DFT results

compound & space group & functional & volume per atom [Å^3/atom] \\
\hline
KNiPuS3 & No. 63 & r2SCAN & 23.6 \\